## cubic YRuBi (110) (F-43m), film thickness 7.1 Å
GGA-PBE results
γ_surf: 0.88 J/m^2